When ScInN2 [R3m] (+1.5% uniaxial strain along [0001]) is calculated with DFT (PBEsol), the lowest optical phonon at the zone centre (negative if imaginary) is 104.5 cm⁻¹.

When MgBe5S2Te4 [P3m1] (+1.5% uniaxial strain along [0001]) is calculated with r2SCAN meta-GGA, the lowest optical phonon at the zone centre (negative if imaginary) is 33.75 cm⁻¹.

We ran mBEEF on VNb3Ta2 [R-3m, No. 166] and found that its density of states within about 0.2 eV of the Fermi level is 0.891 states/eV per atom.

We ran r2SCAN meta-GGA on In2CdSr3 [P4/mmm, No. 123] and found that its resistivity times mean free path, ρλ (along c) is 16.04 10⁻¹⁶ Ω m².

We ran DFT (PBEsol) on PbAgSeF [P4/nmm, No. 129] and found that its calculated smallest direct gap is 1.511 eV.

When BaIrSnO6 [P312] is calculated with r2SCAN meta-GGA (remark: not the ground state), the volume is 16 Å³/atom.

We ran DFT (PBEsol) on Ga2MnS4 [I-4, No. 82] ((001) biaxial strain, ε = -1.5%) and found that its largest spin moment on one atom is 4.074 μB, its energy relative to the unstrained cell is 1.548 meV/atom and its mean in-plane stress, positive in tension is -0.805 GPa.

We ran MACE-MPA-0 (machine-learned potential) on VNbTa2N4 [P4mm, No. 99] (remark: not the ground state) and found that its bulk modulus is 306 GPa.